{"formula": "Ti₂SbS", "sg": "R3m", "xc": "MACE-MPA-0 (machine-learned potential)", "elastic stiffness constant C44 [GPa]": 65.13, "Poisson's ratio (Voigt–Reuss–Hill average)": 0.286, "longitudinal wave speed cL in a polycrystal [km/s]": 5.104, "S-wave velocity of the polycrystalline material [km/s]": 2.796, "Debye temperature (elastic) [K]": 358.2}
{"formula": "Hg2CdZnTe4", "sg": "I-4", "xc": "PET-OMAD-S (machine-learned potential)", "elastic stiffness constant C44 [GPa]": 20.69, "Poisson's ratio (Voigt–Reuss–Hill average)": 0.349, "longitudinal wave speed cL in a polycrystal [km/s]": 2.976, "S-wave velocity of the polycrystalline material [km/s]": 1.432, "Debye temperature (elastic) [K]": 149.9}
{"formula": "In2Ga3P2Sb3", "sg": "R3m", "xc": "DFT-PBEsol", "elastic stiffness constant C44 [GPa]": 25.83, "Poisson's ratio (Voigt–Reuss–Hill average)": 0.280, "empirical Vickers hardness estimate [GPa]": 4.274, "longitudinal wave speed cL in a polycrystal [km/s]": 4.197, "S-wave velocity of the polycrystalline material [km/s]": 2.318, "Debye temperature (elastic) [K]": 255.4}
{"formula": "RbCsS", "sg": "P4/nmm", "xc": "SevenNet-0+D3(BJ) (machine-learned potential)", "elastic stiffness constant C44 [GPa]": 3.75, "Poisson's ratio (Voigt–Reuss–Hill average)": 0.344, "longitudinal wave speed cL in a polycrystal [km/s]": 2.533, "S-wave velocity of the polycrystalline material [km/s]": 1.235, "Debye temperature (elastic) [K]": 121.8}